{"compound": "bare Cu(111) surface", "system": "surface Cu atom (bonded to 9 Cu, and to I of the adsorbate; level with the adsorbate-free surface's top heavy atom; one of 3 alike) beside intact adsorbed CF3I, surface concentration Γ = 1.14 nm⁻²", "method": "r²SCAN on r²SCAN+rVV10 geometries", "initial-state Bader charge of Cu (no core hole) [e]": 0.03, "Bader charge of Cu with the core hole (hole charge included) [e]": 0.54, "highest minus lowest initial-state Cu 2p3/2 core-level shift (CLS) among like atoms [eV]": 0.09}